{"compound": "VAlS3", "space_group": "R32, no. 155", "method": "LAK", "net magnetic moment μ [μB/atom]": 0.4}
{"compound": "MnFe2Ni3", "space_group": "Pmma, no. 51", "system": "+1.5% strain applied along the [001] axis", "method": "PBE", "net magnetic moment μ [μB/atom]": 1.6}
{"compound": "InBP2", "space_group": "P3m1, no. 156", "system": "constrained to the GaBP2 lattice", "method": "PBE+D3", "theoretical energy gap [eV]": 0.0}
{"compound": "CsSnClI2", "space_group": "Pmmm, no. 47", "system": "-0.5% strain applied along the [010] axis", "method": "PBE", "lattice parameter a [Å]": 4.661, "b [Å]": 5.507, "c-axis lattice parameter [Å]": 8.528, "mass density [g cm⁻³]": 4.103, "average nearest-neighbor distance [Å]": 3.227, "shortest Cl–X distance (X in the first shell) [Å]": 2.753}
{"compound": "Ta2MoReS8", "space_group": "Cm, no. 8", "system": "+2.4% equibiaxial strain in (100)", "method": "PBE+D3(BJ)", "strain energy [meV/atom]": 15.45, "average of the two in-plane principal stresses (tension taken as positive) [GPa]": 5.877}
{"compound": "SbBiSe2Te", "space_group": "R3m, no. 160", "method": "PBE+D3(BJ)", "lowest Γ-point phonon frequency excluding acoustic modes (imaginary reported as negative) [1/cm]": 46.22}
{"compound": "SbScS2Te", "space_group": "Imm2", "method": "HSE06", "remark": "doubtful: the k-points may have missed a band edge, or a crossing of bands", "theoretical energy gap [eV]": 1.2}
{"compound": "IrCo2NiAl4", "space_group": "P4/mmm, no. 123", "method": "r2SCAN", "remark": "doubtful: it includes the strain energy of another functional's geometry", "formation energy from the elements [eV/atom]": -0.7}